Calculated properties

intermetallic Ga5AlSn (P4/mmm), neutral carbon at an interstitial site, 28-atom cell
functional: HSE06 hybrid DFT
density of states within about 0.4 eV of the Fermi energy: 0.366 states/eV per atom

C15 NbCo2, substitutional rhodium on the niobium site, 1 in 8
functional: DFT-LDA
density of states within about 0.4 eV of the Fermi energy: 1.645 states/eV per atom
spin polarization around the Fermi energy: -2.93 %
total magnetic moment per cell: 1.809 μ_B
maximum local spin moment: 0.130 μ_B

intermetallic Ta2VRh (P4_2/mmc), substitutional titanium on the tantalum site, 1 in 16
functional: optB88-vdW
density of states within about 0.4 eV of the Fermi energy: 0.889 states/eV per atom

scandium silicide (Sc5Si3) (P6_3/mcm), substitutional germanium on the scandium site (8-fold site), 1 in 20
functional: HSE06 hybrid DFT
density of states within about 0.4 eV of the Fermi energy: 0.425 states/eV per atom

silver manganese aluminum sulfide (Ag2MnAlS4) (I-4), neutral vacancy on the silver sublattice (site 1 of 2), 32-atom cell
functional: r²SCAN+rVV10
remark: doubtful: the average over energy may be far from the value at the Fermi level itself, and can even change the other way
density of states within about 0.4 eV of the Fermi energy: 0.367 states/eV per atom

Ti3TaAl2C2 (P3m1), Nb substituting for Ti (site 2 of 3), 1 in 12
functional: SOGGA
density of states within about 0.4 eV of the Fermi energy: 0.363 states/eV per atom

strontium hafnium arsenide (SrHf3As4) (P6_3/mmc), neutral vacancy on the arsenic sublattice (next to 6 Hf), 48-atom cell
functional: r²SCAN+D3(BJ)
density of states within about 0.4 eV of the Fermi energy: 0.312 states/eV per atom

intermetallic Pt6AgIn (P4/mmm), neutral antisite platinum on the indium sublattice, 32-atom cell
functional: DFT (PBEsol)
density of states within about 0.4 eV of the Fermi energy: 0.888 states/eV per atom

calcium yttrium oxide (CaYO4) (Cm), substitutional phosphorus on the oxygen site (site 2 of 4), 6.25% P
functional: HSE06 hybrid DFT
density of states within about 0.4 eV of the Fermi energy: 0.237 states/eV per atom

intermetallic Ag2CuIn (C2/m)
functional: HSE06 hybrid DFT
density of states within about 0.4 eV of the Fermi energy: 0.246 states/eV per atom

intermetallic YPd8Cu4 (C2/m)
functional: AM05
density of states within about 0.4 eV of the Fermi energy: 0.885 states/eV per atom

intermetallic Y3NiGa3Sn2 (P31m), neutral vacancy on the tin sublattice, 27-atom cell
functional: r2SCAN meta-GGA
density of states within about 0.4 eV of the Fermi energy: 0.464 states/eV per atom